First-principles data

| Crystal | Symmetry | System | Functional | Remark | Relative resistivity change in a transverse magnetic field (orbital effect, averaged over three axes, B times mean free path of 100 T nm) [%] | Relative resistivity change in a transverse magnetic field (orbital effect, averaged over three axes, B times mean free path of 1000 T nm) [%] | Orbital contribution to the longitudinal magnetoresistance at Bλ = 100 T nm, averaged over x, y and z [%] | Orbital contribution to the longitudinal magnetoresistance at Bλ = 1000 T nm, averaged over x, y and z [%] |
|---|---|---|---|---|---|---|---|---|
| Ta2Si | I4/mcm | r2SCAN structure | LAK + Boltzmann transport with a constant mean free path | not checked against measurements | 2.3 | 57 | 1.1 | 19 |
| LuNiSi$_2$ | Cmcm | crystal structure from r2SCAN, cell edges a, c, b in order of increasing length | LAK + Boltzmann transport with a constant mean free path | not checked against measurements | 1.9 | 45 | 0.85 | 16 |
| face-centered tetragonal indium | - | r²SCAN geometry | r2SCAN + Boltzmann transport with a constant mean free path | not checked against measurements | 0.79 | 18 | 0.31 | 6.8 |
| C49 hafnium disilicide | Cmcm | r2SCAN-relaxed structure, c < a < b | PBEsol + Boltzmann transport with a constant mean free path | not checked against measurements | 1.9 | 54 | 1.2 | 28 |
| SrCu | P63/mmc | r2SCAN structure | HSE06 + Boltzmann transport with a constant mean free path | not checked against measurements; without dispersion, so weakly bound layers or chains may lie too far apart | 3.3 | 74 | 1.2 | 23 |
| Ni6Si2B | P-62m | r2SCAN structure | PBEsol + Boltzmann transport with a constant mean free path | not checked against measurements | 1.1 | 34 | 0.45 | 12 |
| AuTl$_2$ | I4/mcm | r²SCAN geometry | HSE06 + Boltzmann transport with a constant mean free path | not checked against measurements | 3.4 | 80 | 1.6 | 25 |
| CsCl-type YCu | - | r²SCAN geometry | PBEsol + Boltzmann transport with a constant mean free path | not checked against measurements | 0.29 | 16 | 0.047 | 1.7 |
| Sc$_3$SnB | Pm$\bar{3}$m | r²SCAN geometry | r2SCAN + Boltzmann transport with a constant mean free path | not checked against measurements | 7.6 | 160 | 4.2 | 43 |
| Ru9Zn7Sb8 | Fm-3m | r2SCAN structure | r2SCAN + Boltzmann transport with a constant mean free path | not checked against measurements | 2.1 | 72 | 1.5 | 33 |
| LaPd$_2$Al$_2$ | P4/nmm | r²SCAN geometry | PBEsol + Boltzmann transport with a constant mean free path | not checked against measurements | 3.1 | 72 | 1.6 | 26 |
| Mg$_2$Hg | Pnma | r2SCAN-relaxed structure, b < a < c | HSE06 + Boltzmann transport with a constant mean free path | not checked against measurements | 5.0 | 88 | 2.7 | 38 |